Calculated properties

r2SCAN meta-GGA gives Nb2MoRu (space group #225) an E_f of -0.28 eV/atom.